Q: What does band alignment (HSE06, as a correction to r²SCAN) give for the (010) facet of columbite-type MgNb2O6 (remark: about 0.7 eV less on a face of like energy)?
A: The HSE06 valence band offset (hole barrier) from cubic SiC is 1.94 eV.

Q: What does band alignment (HSE06, as a correction to r²SCAN) give for the (110) facet of cubic LaAlO3 [#221] (remark: about 1.5 eV less on a face of like energy; the crystal distorts in a learned potential)?
A: The HSE06 valence band offset (hole barrier) from cubic SiC is 0.85 eV and the minimum band offset relative to cubic SiC at the most stable surface (HSE06) is 0.85 eV.

Task: estimate the band alignment (HSE06, as a correction to r²SCAN) result for the (001) facet of Ca2V2O7 [#2] (remark: about 0.3 eV more on a face of like energy).
Answer: HSE06 valence band offset (hole barrier) from cubic SiC 1.32 eV

Q: What does band alignment (HSE06, as a correction to r²SCAN) give for the (01-12) facet of Ba2SrTeO6 [#148] (remark: from the mean of two faces 0.8 eV apart; about 1.3 eV less on a face of like energy)?
A: The HSE06 valence band offset (hole barrier) from cubic SiC is -1.00 eV and the minimum band offset relative to cubic SiC at the most stable surface (HSE06) is -1.00 eV.

Q: What does band alignment (HSE06, as a correction to r²SCAN) give for the (001) surface of Zn3O(SO4)2 [Cmcm] (remark: from the mean of two faces 0.8 eV apart; about 1.7 eV more on a face of like energy)?
A: The HSE06 valence band offset (hole barrier) from cubic SiC is 1.56 eV.

Task: estimate the band alignment (HSE06, as a correction to r²SCAN) result for the (100) surface of Ba2CaTeO6 [Fm-3m] (remark: from the mean of two faces 0.9 eV apart; about 1.5 eV less on a face of like energy).
Answer: HSE06 valence band offset (hole barrier) from cubic SiC -0.71 eV and minimum band offset relative to cubic SiC at the most stable surface (HSE06) -0.71 eV